Simulation summary

Ti2AlN in P63/mmc, B trapped at a vacancy of Ti; PBEsol on rescaled r²SCAN geometries (remark: not checked against measurements); log10 of the vacancies per host atom needed to trap half of the B (100 °C): -10.5; log10 of the vacancies per host atom needed to trap half of the B (400 °C): -6.5; log10 of the vacancies per host atom needed to trap half of the B (800 °C): -4.7